Crystal & Space group & Case & Method & Average DOS within approximately ±0.2 eV of the Fermi level [states/eV per atom] \\
\hline
body-centered cubic molybdenum(1 1 0) & - & 8.9 Å slab & LDA (VWN) & 0.968 \\
orthorhombic PtTiSi2 & Pmn21 & - & AM05 & 0.444 \\